DFT results

formula	space group	functional	magnetic moment per atom [μB per atom]
CsRb2OsO4	I-4m2	r²SCAN	0.0
tetragonal AlB₂Co₅Hf₂	P4/mbm, no. 127	r²SCAN	0.1
monoclinic CrSe₃Sn	P2₁/m, no. 11	r2SCAN+rVV10	0.0
monoclinic Bi₂MgO₆V	P2₁/c, no. 14	r2SCAN+U	0.1
cubic Ac₂O₇Pu₂	Fd3̄m, no. 227	r2SCAN+U	0.7
Gd2CdSe4	Fd-3m	r2SCAN+rVV10	0.0
cubic As₄Pa₃	I4̄3d, no. 220	r²SCAN	0.4
orthorhombic KNiPu₂S₄	Cmcm, no. 63	r²SCAN	1.1